First-principles data

A surface Si atom (bonded to 3 N, and to Cl of the adsorbate; 0.2 Å below the adsorbate-free surface's top heavy atom; one of 2 alike) beside reacted Si2Cl6 (split into Cl4Si2 (on N and Si) and 2 × Cl (on Si)) on bare β-Si3N4(0001) (coverage 0.67 per nm²) was studied in r2SCAN on r2SCAN+rVV10 geometries (remark: the surface is metastable, as it has a lower form; other products may be lower), where its initial-state Bader charge of Si (no core hole) equals 3.04 e and its QTAIM charge of Si in the presence of the core hole, including the hole's charge equals 2.85 e.
Within r2SCAN on r2SCAN+rVV10 geometries, a Si atom (in C2H8NSi; bonded to 2 H and N, and to F of the surface) of reacted SiH3(NMe2) (split into C2H8FNSi (with F from the slab, with no bond to the surface) and H (on Si)) on Si(100)-(2×1), with one F on each dimer atom (coverage 0.85 per nm²) (remark: other products may be lower) is found to have an initial-state Bader charge of Si (no core hole) of 2.90 e, a QTAIM charge of Si in the presence of the core hole, including the hole's charge of 2.51 e and an increase in the adsorbate's Bader electron population with the core hole (an overestimate of the charge transfer) of 0.18.
Substitutional N on the C site neighboring substitutional N on the C site in 4H-carborundum (4H polytype, charge state 0, at the C site with 4 Si neighbors at 1.89 Å and the C site with 4 Si neighbors at 1.88–1.90 Å) was studied in r²SCAN, where its Bader charge on a single Si atom at 1.7 Å from the defect centre equals 1.83 e, its Si Bader charge averaged over 2 atoms located 2.3 Å from the center of the defect equals 2.81 e, its Si Bader charge averaged over 2 atoms located 2.4 Å from the center of the defect equals 2.79 e, its C Bader charge averaged over 2 atoms located 2.5 Å from the center of the defect equals -2.74 e, its Bader charge on a single Si atom at 3.2 Å from the defect centre equals 2.80 e and its Bader charge on a single Si atom at 3.4 Å from the defect centre equals 2.55 e.
A Si atom (in SiH; bonded to H, and to 3 Ir of the surface) of the adsorbed product of the step SiH3* → SiH2* + H* (earlier: SiH4 dissociates at its bond to H) on clean Ir(111) (θ = 0.98 nm⁻²) was studied in r2SCAN on r2SCAN+rVV10 geometries (remark: one H had left the Si atom beforehand, which the equation doesn't show; the product may have lower forms), where its initial-state Bader charge of Si (no core hole) equals 1.96 e, its QTAIM charge of Si in the presence of the core hole, including the hole's charge equals 0.59 e and its increase in the adsorbate's Bader electron population with the core hole (an overestimate of the charge transfer) equals 2.03.